* MnGaSe3 (Cmc21): r2SCAN+rVV10 ⟨q_Bader⟩(Mn) 1.19 e, ⟨q_Bader⟩(Ga) 1.06 e, ⟨q_Bader⟩(Se) -0.75 e
* Eu4OCl6 (P63mc): r2SCAN+rVV10 spacing between the uppermost valence band and the next one of like spin 0.00 eV
* FrCu3S2 (P-3m1): r2SCAN+rVV10 energy above the hull (EAH) 11 meV/atom, crystallographic density D_x 4.85 g/cm3, formation energy E_f calculated with spin–orbit coupling (SOC) -0.563 eV/atom
* K2Sr2PuO6 (C2/m): r²SCAN conduction-band effective mass 18.00 m_e
* HfAuAl2 (P4/mmm): r²SCAN ρ × λ (worst axis) 13.7 ×10⁻¹⁶ Ω m²
* AlCrUO6 (P-31c): r2SCAN+U ab-plane hole mass 5.4 m_e, m*_h,∥c 4.1 m_e
* CaInBr3 (Cmcm): r2SCAN+rVV10 linear pressure coefficient of E_g -151 meV/GPa, theoretical change in band gap per unit volumetric strain 3.49 eV, theoretical dE_g^dir/d ln V 2.90 eV, bulk modulus of elasticity 23.2 GPa
* HoYN2 (R-3m): r²SCAN mean Bader atomic volume of holmium 13.6 Å^3, mean Bader atomic volume of yttrium 12.9 Å^3, mean Bader atomic volume of nitrogen 15.7 Å^3
* Ba6Pt2AuN (R3): r²SCAN N 2p electron count per atom (filled states) 4.7, barycentre of the filled part of the N 2p band referenced to the Fermi energy -1.66 eV
* ScPt7Si2 (I4/mmm): r²SCAN interband ε_2 at 3 eV 18, interband ε_2 at 5 eV 9.1
* Tl4GeSe4 (C2/c): r2SCAN+rVV10 mean Bader atomic volume of thallium 30.0 Å^3, mean Bader atomic volume of germanium 15.1 Å^3, mean Bader atomic volume of selenium 32.1 Å^3
* FeNi6Ge (P4/mmm): r²SCAN saturation magnetization 0.84 T, spin polarization P at the Fermi energy -57 %